Relaxed structures from a DFT study of Be on Al's site at the threading edge (a-type) dislocation in AlN (P63mc)

They can include metastable forms and reference structures, such as a clean host or a free molecule. Learned potentials proposed many of the starting structures, and made any amorphous part.

The defect in the perfect supercell (Al335BeN336, charge +1, net moment 1.2 μB), relaxed in r2SCAN:
672
Lattice="17.088 -18.8346 0 20.1949 18.8346 0 0 0 9.9566" pbc="T T T"
N 21.748 -14.35 1.885
N 15.532 -14.347 1.88
N 18.645 -14.347 1.88
N 10.875 -11.659 1.884
N 13.98 -11.659 1.883
N 17.088 -11.661 1.885
N 20.196 -11.659 1.883
N 23.302 -11.66 1.884
N 9.321 -8.968 1.884
N 12.428 -8.969 1.884
N 15.535 -8.97 1.884
N 18.642 -8.97 1.884
N 21.748 -8.969 1.884
N 24.856 -8.969 1.884
N 7.767 -6.277 1.884
N 10.875 -6.278 1.884
N 13.982 -6.279 1.884
N 17.088 -6.279 1.884
N 20.195 -6.279 1.884
N 23.302 -6.278 1.884
N 26.409 -6.277 1.884
N 29.517 -6.277 1.884
N 6.213 -3.586 1.884
N 9.321 -3.587 1.884
N 12.428 -3.587 1.884
N 15.535 -3.588 1.884
N 18.642 -3.588 1.884
N 21.749 -3.588 1.884
N 24.856 -3.587 1.884
N 27.963 -3.587 1.884
N 31.071 -3.586 1.884
N 1.555 -0.9 1.88
N 4.66 -0.896 1.885
N 7.767 -0.896 1.884
N 10.874 -0.897 1.884
N 13.981 -0.897 1.884
N 17.088 -0.897 1.884
N 20.195 -0.897 1.884
N 23.303 -0.897 1.884
N 26.41 -0.896 1.884
N 29.517 -0.896 1.884
N 32.624 -0.895 1.885
N 35.729 -0.9 1.88
N 3.112 1.795 1.88
N 6.215 1.795 1.883
N 9.32 1.794 1.884
N 12.427 1.794 1.884
N 15.535 1.794 1.884
N 18.642 1.794 1.884
N 21.749 1.794 1.884
N 24.856 1.794 1.884
N 27.964 1.794 1.884
N 31.069 1.795 1.883
N 34.172 1.795 1.88
N 7.767 4.485 1.884
N 10.874 4.485 1.884
N 13.981 4.485 1.884
N 17.088 4.485 1.884
N 20.195 4.485 1.884
N 23.303 4.485 1.884
N 26.41 4.485 1.884
N 29.517 4.485 1.884
N 32.624 4.484 1.885
N 9.321 7.176 1.884
N 12.428 7.176 1.884
N 15.535 7.176 1.884
N 18.642 7.176 1.884
N 21.749 7.176 1.884
N 24.856 7.176 1.884
N 27.963 7.176 1.884
N 10.875 9.867 1.884
N 13.982 9.867 1.884
N 17.089 9.867 1.884
N 20.195 9.867 1.884
N 23.302 9.867 1.884
N 26.409 9.867 1.884
N 15.535 12.558 1.884
N 18.642 12.558 1.884
N 21.749 12.558 1.884
N 24.855 12.558 1.884
N 17.089 15.247 1.883
N 20.195 15.249 1.885
N 23.302 15.247 1.883
N 17.089 -17.04 2.112
Al 13.982 -15.247 2.472
Al 17.089 -15.195 2.475
Al 20.195 -15.247 2.472
Al 12.428 -12.556 2.473
Al 15.532 -12.553 2.47
Al 18.645 -12.553 2.47
Al 21.749 -12.556 2.473
Al 10.875 -9.865 2.473
Al 13.981 -9.866 2.472
Al 17.089 -9.867 2.473
Al 20.196 -9.866 2.472
Al 23.302 -9.866 2.473
Al 26.409 -9.865 2.473
Al 9.321 -7.174 2.473
Al 12.428 -7.175 2.473
Al 15.535 -7.176 2.473
Al 18.642 -7.176 2.473
Al 21.749 -7.175 2.473
Al 24.856 -7.175 2.473
Al 27.963 -7.174 2.473
Al 4.66 -4.483 2.472
Al 7.767 -4.483 2.473
Al 10.874 -4.484 2.473
Al 13.981 -4.484 2.473
Al 17.088 -4.485 2.473
Al 20.195 -4.485 2.473
Al 23.303 -4.484 2.473
Al 26.41 -4.484 2.473
Al 29.517 -4.483 2.473
Al 3.109 -1.797 2.47
Al 6.213 -1.792 2.473
Al 9.32 -1.793 2.473
Al 12.427 -1.793 2.473
Al 15.535 -1.794 2.473
Al 18.642 -1.794 2.473
Al 21.749 -1.794 2.473
Al 24.856 -1.793 2.473
Al 27.964 -1.793 2.473
Al 31.071 -1.792 2.473
Al 34.175 -1.797 2.47
Al 1.598 0.872 2.475
Al 4.665 0.899 2.47
Al 7.767 0.898 2.472
Al 10.874 0.897 2.473
Al 13.981 0.897 2.473
Al 17.088 0.897 2.473
Al 20.196 0.897 2.473
Al 23.303 0.897 2.473
Al 26.41 0.898 2.473
Al 29.517 0.898 2.472
Al 32.619 0.899 2.47
Al 35.685 0.872 2.475
Al 6.214 3.588 2.473
Al 9.321 3.588 2.473
Al 12.428 3.588 2.473
Al 15.535 3.588 2.473
Al 18.642 3.588 2.473
Al 21.749 3.588 2.473
Al 24.856 3.588 2.473
Al 27.963 3.588 2.473
Al 31.07 3.588 2.473
Al 7.768 6.279 2.473
Al 10.875 6.279 2.473
Al 13.982 6.279 2.473
Al 17.089 6.279 2.473
Al 20.196 6.279 2.473
Al 23.303 6.279 2.473
Al 26.41 6.279 2.473
Al 29.516 6.279 2.473
Al 12.428 8.97 2.473
Al 15.535 8.97 2.473
Al 18.642 8.97 2.473
Al 21.749 8.97 2.473
Al 24.856 8.97 2.473
Al 27.963 8.97 2.473
Al 13.982 11.661 2.473
Al 17.089 11.661 2.473
Al 20.196 11.661 2.473
Al 23.302 11.661 2.473
Al 26.409 11.661 2.473
Al 15.536 14.351 2.472
Al 18.642 14.351 2.473
Al 21.749 14.351 2.473
Al 20.195 17.043 2.472
N 13.982 -15.247 4.373
N 17.088 -15.24 4.376
N 20.195 -15.247 4.373
N 12.428 -12.556 4.373
N 15.534 -12.557 4.372
N 18.642 -12.557 4.371
N 21.748 -12.556 4.373
N 10.875 -9.865 4.373
N 13.982 -9.866 4.373
N 17.088 -9.867 4.373
N 20.195 -9.867 4.373
N 23.302 -9.866 4.373
N 26.409 -9.865 4.373
N 9.321 -7.175 4.373
N 12.428 -7.175 4.373
N 15.535 -7.176 4.373
N 18.642 -7.176 4.373
N 21.749 -7.175 4.373
N 24.856 -7.175 4.373
N 27.963 -7.174 4.373
N 4.66 -4.483 4.373
N 7.767 -4.483 4.373
N 10.874 -4.484 4.373
N 13.981 -4.485 4.373
N 17.088 -4.485 4.373
N 20.195 -4.485 4.373
N 23.303 -4.484 4.373
N 26.41 -4.484 4.373
N 29.517 -4.483 4.373
N 3.106 -1.793 4.371
N 6.213 -1.793 4.373
N 9.32 -1.793 4.373
N 12.427 -1.794 4.373
N 15.535 -1.794 4.373
N 18.642 -1.794 4.373
N 21.749 -1.794 4.373
N 24.856 -1.793 4.373
N 27.964 -1.793 4.373
N 31.071 -1.792 4.373
N 34.178 -1.793 4.371
N 1.559 0.894 4.376
N 4.66 0.898 4.371
N 7.767 0.898 4.373
N 10.874 0.897 4.373
N 13.981 0.897 4.373
N 17.088 0.897 4.373
N 20.195 0.897 4.373
N 23.303 0.897 4.373
N 26.41 0.897 4.373
N 29.517 0.898 4.373
N 32.624 0.899 4.371
N 35.725 0.894 4.376
N 6.214 3.588 4.373
N 9.321 3.588 4.373
N 12.428 3.588 4.373
N 15.535 3.588 4.373
N 18.642 3.588 4.373
N 21.749 3.588 4.373
N 24.856 3.588 4.373
N 27.963 3.588 4.373
N 31.07 3.588 4.373
N 7.767 6.278 4.373
N 10.874 6.279 4.373
N 13.981 6.279 4.373
N 17.088 6.279 4.373
N 20.195 6.279 4.373
N 23.302 6.279 4.373
N 26.409 6.279 4.373
N 29.516 6.279 4.373
N 12.428 8.97 4.373
N 15.535 8.97 4.373
N 18.642 8.97 4.374
N 21.749 8.97 4.374
N 24.856 8.97 4.374
N 27.963 8.97 4.374
N 13.982 11.661 4.373
N 17.089 11.661 4.373
N 20.195 11.661 4.373
N 23.302 11.661 4.373
N 26.409 11.661 4.373
N 15.536 14.352 4.373
N 18.642 14.351 4.373
N 21.749 14.351 4.373
N 20.195 17.042 4.373
Al 17.089 -17.04 4.953
Al 15.53 -14.348 4.966
Al 18.647 -14.348 4.966
Al 21.75 -14.35 4.962
Al 10.875 -11.659 4.962
Al 13.982 -11.66 4.963
Al 17.089 -11.661 4.962
Al 20.195 -11.66 4.963
Al 23.302 -11.659 4.962
Al 9.321 -8.968 4.962
Al 12.429 -8.969 4.962
Al 15.535 -8.97 4.962
Al 18.642 -8.97 4.962
Al 21.748 -8.969 4.962
Al 24.856 -8.969 4.962
Al 7.768 -6.277 4.962
Al 10.875 -6.278 4.962
Al 13.982 -6.278 4.962
Al 17.088 -6.279 4.962
Al 20.195 -6.279 4.962
Al 23.302 -6.278 4.962
Al 26.41 -6.277 4.962
Al 29.517 -6.277 4.962
Al 6.214 -3.586 4.962
Al 9.321 -3.587 4.962
Al 12.428 -3.587 4.962
Al 15.535 -3.588 4.962
Al 18.642 -3.588 4.962
Al 21.749 -3.588 4.962
Al 24.856 -3.587 4.962
Al 27.963 -3.587 4.962
Al 31.07 -3.586 4.962
Al 1.554 -0.901 4.966
Al 4.66 -0.895 4.962
Al 7.767 -0.896 4.962
Al 10.874 -0.897 4.962
Al 13.981 -0.897 4.962
Al 17.088 -0.897 4.962
Al 20.196 -0.897 4.962
Al 23.303 -0.897 4.962
Al 26.41 -0.896 4.962
Al 29.517 -0.896 4.962
Al 32.624 -0.895 4.962
Al 35.73 -0.901 4.966
Al 3.112 1.797 4.966
Al 6.214 1.794 4.963
Al 9.32 1.794 4.962
Al 12.427 1.794 4.962
Al 15.535 1.794 4.962
Al 18.642 1.794 4.962
Al 21.749 1.794 4.962
Al 24.857 1.794 4.962
Al 27.964 1.794 4.962
Al 31.07 1.794 4.963
Al 34.172 1.797 4.966
Al 7.767 4.484 4.962
Al 10.874 4.485 4.962
Al 13.981 4.485 4.962
Al 17.088 4.485 4.962
Al 20.196 4.485 4.962
Al 23.303 4.485 4.962
Al 26.41 4.485 4.962
Al 29.517 4.485 4.962
Al 32.622 4.485 4.962
Al 9.321 7.175 4.962
Al 12.428 7.176 4.962
Al 15.535 7.176 4.962
Al 18.642 7.176 4.962
Al 21.749 7.176 4.962
Al 24.856 7.176 4.962
Al 27.963 7.176 4.962
Al 10.875 9.867 4.962
Al 13.982 9.867 4.962
Al 17.089 9.867 4.962
Al 20.196 9.867 4.962
Al 23.303 9.867 4.962
Al 26.409 9.867 4.962
Al 15.536 12.558 4.962
Al 18.642 12.558 4.962
Al 21.749 12.558 4.962
Al 24.856 12.558 4.962
Al 17.089 15.249 4.963
Al 20.196 15.247 4.962
Al 23.302 15.248 4.963
N 17.089 -17.04 6.847
N 15.537 -14.353 6.864
N 18.64 -14.353 6.864
N 21.747 -14.351 6.861
N 10.876 -11.66 6.863
N 13.984 -11.662 6.864
N 17.088 -11.662 6.862
N 20.193 -11.662 6.864
N 23.301 -11.66 6.863
N 9.322 -8.968 6.863
N 12.429 -8.97 6.863
N 15.535 -8.97 6.863
N 18.641 -8.97 6.863
N 21.748 -8.97 6.863
N 24.855 -8.969 6.863
N 7.767 -6.277 6.863
N 10.875 -6.278 6.863
N 13.982 -6.279 6.863
N 17.088 -6.279 6.863
N 20.195 -6.279 6.863
N 23.302 -6.279 6.863
N 26.409 -6.278 6.863
N 29.517 -6.277 6.863
N 6.213 -3.585 6.863
N 9.32 -3.587 6.863
N 12.428 -3.588 6.863
N 15.535 -3.588 6.863
N 18.642 -3.588 6.863
N 21.749 -3.588 6.863
N 24.856 -3.587 6.863
N 27.963 -3.586 6.863
N 31.071 -3.585 6.863
N 1.552 -0.892 6.864
N 4.658 -0.895 6.862
N 7.766 -0.896 6.863
N 10.873 -0.897 6.863
N 13.981 -0.897 6.863
N 17.088 -0.897 6.863
N 20.195 -0.897 6.863
N 23.303 -0.897 6.863
N 26.41 -0.896 6.863
N 29.518 -0.896 6.863
N 32.626 -0.895 6.862
N 35.732 -0.892 6.864
N 3.103 1.794 6.864
N 6.21 1.794 6.864
N 9.319 1.794 6.863
N 12.427 1.794 6.863
N 15.534 1.794 6.863
N 18.642 1.794 6.863
N 21.749 1.794 6.863
N 24.857 1.794 6.863
N 27.965 1.794 6.863
N 31.073 1.794 6.863
N 34.181 1.794 6.864
N 7.766 4.484 6.862
N 10.874 4.485 6.863
N 13.981 4.485 6.863
N 17.088 4.485 6.863
N 20.196 4.485 6.863
N 23.303 4.485 6.863
N 26.41 4.485 6.863
N 29.517 4.485 6.862
N 32.624 4.484 6.861
N 9.321 7.175 6.863
N 12.428 7.176 6.863
N 15.535 7.176 6.863
N 18.642 7.176 6.863
N 21.749 7.176 6.863
N 24.856 7.176 6.863
N 27.963 7.176 6.863
N 10.875 9.867 6.863
N 13.982 9.867 6.863
N 17.089 9.867 6.863
N 20.195 9.867 6.863
N 23.302 9.867 6.863
N 26.409 9.867 6.863
N 15.536 12.559 6.863
N 18.642 12.559 6.863
N 21.749 12.559 6.863
N 24.855 12.559 6.863
N 20.195 15.25 6.861
N 17.09 15.252 6.864
N 23.301 15.252 6.864
Al 17.089 -15.255 7.458
Al 13.982 -15.247 7.454
Al 20.195 -15.247 7.454
Al 12.429 -12.557 7.452
Al 15.537 -12.561 7.455
Al 18.64 -12.561 7.455
Al 21.748 -12.557 7.452
Al 10.875 -9.866 7.452
Al 13.983 -9.868 7.452
Al 17.089 -9.869 7.452
Al 20.194 -9.868 7.452
Al 23.302 -9.866 7.451
Al 26.409 -9.865 7.451
Al 9.321 -7.174 7.451
Al 12.428 -7.176 7.452
Al 15.535 -7.176 7.451
Al 18.642 -7.177 7.451
Al 21.748 -7.176 7.451
Al 24.856 -7.175 7.451
Al 27.963 -7.174 7.451
Al 4.659 -4.481 7.452
Al 7.767 -4.483 7.451
Al 10.874 -4.484 7.451
Al 13.981 -4.485 7.451
Al 17.088 -4.485 7.451
Al 20.195 -4.485 7.451
Al 23.303 -4.484 7.451
Al 26.41 -4.484 7.451
Al 29.518 -4.482 7.451
Al 3.105 -1.789 7.455
Al 6.211 -1.791 7.452
Al 9.32 -1.793 7.451
Al 12.427 -1.793 7.451
Al 15.535 -1.794 7.451
Al 18.642 -1.794 7.451
Al 21.749 -1.794 7.451
Al 24.857 -1.793 7.451
Al 27.964 -1.793 7.451
Al 31.073 -1.791 7.452
Al 34.179 -1.789 7.455
Al 1.547 0.902 7.458
Al 4.656 0.898 7.455
Al 7.765 0.898 7.452
Al 10.873 0.897 7.451
Al 13.981 0.897 7.451
Al 17.088 0.897 7.451
Al 20.196 0.897 7.451
Al 23.303 0.897 7.451
Al 26.411 0.897 7.451
Al 29.519 0.898 7.452
Al 32.628 0.898 7.455
Al 35.737 0.902 7.458
Al 6.213 3.588 7.452
Al 9.32 3.588 7.451
Al 12.428 3.588 7.451
Al 15.535 3.588 7.451
Al 18.642 3.588 7.451
Al 21.749 3.588 7.451
Al 24.857 3.588 7.451
Al 27.964 3.588 7.451
Al 31.071 3.588 7.452
Al 7.767 6.278 7.451
Al 10.874 6.279 7.451
Al 13.982 6.279 7.451
Al 17.089 6.279 7.451
Al 20.196 6.279 7.451
Al 23.303 6.279 7.451
Al 26.41 6.279 7.451
Al 29.517 6.279 7.452
Al 12.428 8.97 7.451
Al 15.535 8.97 7.451
Al 18.642 8.97 7.451
Al 21.749 8.97 7.451
Al 24.856 8.97 7.451
Al 27.963 8.97 7.451
Al 13.983 11.662 7.451
Al 17.089 11.661 7.452
Al 20.196 11.661 7.452
Al 23.302 11.661 7.452
Al 26.409 11.661 7.452
Al 15.537 14.354 7.452
Al 18.643 14.353 7.452
Al 21.748 14.353 7.452
Al 20.195 17.042 7.454
N 13.981 -15.246 9.35
N 20.196 -15.246 9.35
N 20.195 17.041 9.35
N 17.088 -15.328 9.363
N 12.429 -12.558 9.351
N 15.541 -12.577 9.354
N 18.636 -12.577 9.354
N 21.748 -12.558 9.351
N 10.875 -9.866 9.352
N 13.984 -9.872 9.352
N 17.088 -9.873 9.352
N 20.193 -9.873 9.352
N 23.302 -9.867 9.352
N 26.409 -9.865 9.352
N 9.321 -7.174 9.352
N 12.429 -7.177 9.352
N 15.535 -7.178 9.352
N 18.641 -7.178 9.352
N 21.748 -7.177 9.352
N 24.856 -7.175 9.352
N 27.964 -7.174 9.352
N 4.656 -4.478 9.352
N 7.765 -4.482 9.352
N 10.874 -4.484 9.352
N 13.981 -4.485 9.352
N 17.088 -4.486 9.352
N 20.195 -4.486 9.352
N 23.303 -4.485 9.352
N 26.41 -4.484 9.352
N 29.519 -4.482 9.352
N 3.093 -1.777 9.354
N 6.208 -1.79 9.352
N 9.318 -1.792 9.352
N 12.427 -1.794 9.352
N 15.534 -1.794 9.352
N 18.642 -1.794 9.352
N 21.749 -1.794 9.352
N 24.857 -1.793 9.352
N 27.966 -1.792 9.352
N 31.076 -1.789 9.352
N 34.191 -1.777 9.354
N 1.483 0.938 9.363
N 4.64 0.902 9.354
N 7.76 0.898 9.352
N 10.872 0.897 9.352
N 13.98 0.897 9.352
N 17.088 0.897 9.352
N 20.196 0.897 9.352
N 23.303 0.897 9.352
N 26.412 0.898 9.352
N 29.523 0.899 9.352
N 32.644 0.903 9.354
N 35.8 0.938 9.362
N 6.212 3.588 9.351
N 9.32 3.588 9.352
N 12.427 3.588 9.352
N 15.535 3.588 9.352
N 18.642 3.588 9.352
N 21.749 3.588 9.352
N 24.857 3.588 9.352
N 27.964 3.588 9.352
N 31.072 3.588 9.351
N 7.767 6.278 9.352
N 10.874 6.279 9.352
N 13.981 6.279 9.352
N 17.088 6.279 9.352
N 20.195 6.279 9.352
N 23.303 6.279 9.352
N 26.41 6.279 9.352
N 29.517 6.279 9.352
N 12.429 8.97 9.352
N 15.535 8.97 9.352
N 18.642 8.97 9.352
N 21.749 8.97 9.352
N 24.856 8.97 9.352
N 27.962 8.97 9.352
N 13.983 11.662 9.352
N 17.089 11.661 9.352
N 20.195 11.661 9.352
N 23.302 11.661 9.352
N 26.408 11.662 9.352
N 15.54 14.357 9.352
N 18.643 14.353 9.352
N 21.747 14.353 9.352
Be 17.088 -17.041 9.551
Al 15.553 -14.389 9.934
Al 18.624 -14.389 9.934
Al 21.745 -14.352 9.941
Al 10.876 -11.66 9.94
Al 13.987 -11.67 9.939
Al 17.088 -11.67 9.94
Al 20.19 -11.67 9.939
Al 23.301 -11.66 9.94
Al 9.322 -8.968 9.94
Al 12.43 -8.972 9.94
Al 15.536 -8.973 9.94
Al 18.641 -8.973 9.94
Al 21.747 -8.972 9.94
Al 24.855 -8.969 9.94
Al 7.767 -6.276 9.94
Al 10.875 -6.278 9.94
Al 13.982 -6.279 9.94
Al 17.088 -6.28 9.94
Al 20.195 -6.28 9.94
Al 23.302 -6.279 9.94
Al 26.41 -6.277 9.94
Al 29.517 -6.276 9.94
Al 6.211 -3.584 9.94
Al 9.32 -3.587 9.94
Al 12.428 -3.588 9.94
Al 15.535 -3.588 9.94
Al 18.642 -3.588 9.94
Al 21.749 -3.588 9.94
Al 24.856 -3.587 9.94
Al 27.964 -3.586 9.94
Al 31.073 -3.584 9.94
Al 1.529 -0.861 9.934
Al 4.652 -0.891 9.94
Al 7.764 -0.895 9.94
Al 10.873 -0.897 9.94
Al 13.981 -0.897 9.94
Al 17.088 -0.897 9.94
Al 20.196 -0.897 9.94
Al 23.303 -0.897 9.94
Al 26.411 -0.896 9.94
Al 29.52 -0.895 9.94
Al 32.632 -0.891 9.94
Al 35.755 -0.861 9.934
Al 3.064 1.798 9.934
Al 6.202 1.794 9.939
Al 9.317 1.794 9.94
Al 12.426 1.794 9.94
Al 15.534 1.794 9.94
Al 18.642 1.794 9.94
Al 21.75 1.794 9.94
Al 24.858 1.794 9.94
Al 27.967 1.794 9.94
Al 31.082 1.795 9.939
Al 34.22 1.798 9.934
Al 7.766 4.484 9.94
Al 10.874 4.484 9.94
Al 13.981 4.485 9.94
Al 17.088 4.485 9.94
Al 20.196 4.485 9.94
Al 23.303 4.485 9.94
Al 26.41 4.485 9.94
Al 29.518 4.484 9.94
Al 32.627 4.483 9.941
Al 9.321 7.175 9.94
Al 12.428 7.176 9.94
Al 15.535 7.176 9.94
Al 18.642 7.176 9.94
Al 21.749 7.176 9.94
Al 24.856 7.176 9.94
Al 27.963 7.176 9.94
Al 10.875 9.867 9.94
Al 13.982 9.868 9.94
Al 17.089 9.867 9.94
Al 20.196 9.867 9.94
Al 23.302 9.867 9.94
Al 26.409 9.868 9.94
Al 15.537 12.561 9.94
Al 18.642 12.559 9.94
Al 21.749 12.559 9.94
Al 24.854 12.561 9.94
Al 17.095 15.258 9.939
Al 20.196 15.252 9.941
Al 23.296 15.258 9.939
